We ran PET-OMAD-S (machine-learned potential) on LiCu2VSe4 (space group P-42m) and found that its incompressibility is 23 GPa.

When Hg8S3Se5 (space group R3m) is calculated with PET-OMat-S+D3(BJ) (machine-learned potential) (remark: without LO-TO splitting), the top zone-centre optical mode is 262 cm-1.

When Al7P5Sb2 (space group R3m) is calculated with DFT (r2SCAN), the effective mass of electrons is 0.34 m_0.

When MgAgInSe3 (space group Cm) is calculated with DFT (r2SCAN) (remark: doubtful), the hole effective mass mh* harmonically averaged over directions is 0.867 m_0.

When Ba2CoAuN (space group P4/mmm) (at 3 GPa) is calculated with SOGGA, the theoretical band gap Eg is 0.00 eV.

We ran HSE06+D3(BJ) on TaPdTe3S (space group P3m1) and found that its DOS near EF (about ±0.2 eV) is 0.496 states/eV per atom, its shear modulus (VRH average) is 29.83 GPa, its E_VRH is 75.71 GPa and its Poisson's ratio νH in the Hill approximation is 0.269.

When SrFeF6 (space group R-3) is calculated with AM05 (remark: doubtful), the formation energy from the elements is -2.75 eV per atom.

We ran DFT-PBEsol on stannite Cu2HgGeTe4 (space group I-42m) and found that its incompressibility is 54 GPa.

When WMoNiAl (space group F-43m) is calculated with BEEF-vdW, the DOS near EF (about ±0.2 eV) is 0.846 states/eV per atom and the ⟨vF⟩ is 3.044 10⁵ m/s.

We ran rVV10 on HgGaCl4 (space group P-1) (remark: without LO-TO splitting) and found that its top zone-centre optical mode is 367 cm-1.

We ran DFT (LDA) on IBr (iodine monobromide) (space group P2_1/c) and found that its theoretical band gap Eg is 1.19 eV.

We ran PET-OMat-S (machine-learned potential) on CaYAg2Ga4 (space group Amm2) and found that its incompressibility is 62 GPa.